According to DFT (r2SCAN), Ba2Sr(AsO4)2 (space group R-3m) has an enthalpy of formation of -2.5 eV atom⁻¹.
According to DFT (PBEsol), the (10-12) surface of Hf2SnC MAX phase (space group P63/mmc) has a surface energy σ of 2.1 J/m².
According to hybrid DFT (HSE06), BaZrTeO6 (space group P-31c) has a computed direct band gap of 4.64 eV.
According to G0W0@r2SCAN (with r2SCAN's spin-orbit coupling added), Ag2ZnSiO4 (space group Pc) has a computed smallest direct gap from G0W0 with spin-orbit coupling of 2.70 eV and a lowest direct bandgap relative to the fundamental bandgap (one-shot GW with spin-orbit interaction) of 0.13 eV.
At the DFT (r2SCAN) level, NdTh2Pd2Si4 (space group C2/m) (remark: 4f levels left out) shows a computed band gap of 0.0 eV.
According to DFT (r2SCAN), a neutral O vacancy in Lu2ZrO5 (space group C2/c) (O-rich) has a defect formation energy of 7.1 eV.
At the DFT (r2SCAN) level, DyTaN2 (space group Pnma) (remark: 4f moments left out) shows a net magnetization of 0.0 μ_B/atom.
According to DFT (r2SCAN), Fe3ZnC (space group R-3m) has a bulk modulus K of 161 GPa.
At the DFT (r2SCAN) level, the ZnIn2GeN4 (100) surface (space group Pmn2_1) shows a surface energy σ of 1.6 J/m².
According to hybrid DFT (HSE06), nickel orthotitanate (Ni2TiO4) (space group Fd-3m) has a computed band gap of 4.0 eV.
According to DFT (r2SCAN), the Ta6C5 (131) surface (space group C2/m) has a ΔE_H* (r2SCAN) of -0.307 eV.
According to DFT (r2SCAN), Ca2ZnN2 (space group I4/mmm) has a lowest E_f (antisite pair) of 3.70 eV.